DFT results

Q: What does PBE+D3(BJ) give for a 2D sheet of SnPtSe$_4$ (space group C2/m) (thickness of 2 layers)?
A: The mean distance to the nearest neighbour is 2.560 Å, the height between the outermost atoms is 8.541 Å and the mean spacing of the layers is 5.503 Å.

Task: estimate the DFT-PBE result for FeNiB$_2$(100) (space group Pmn2$_1$) (9.2 Å thick) (remark: doubtful).
Answer: mean distance to the nearest neighbour 1.938 Å, distance between the film's outermost nuclei 7.725 Å and shortest distance between two atoms 1.790 Å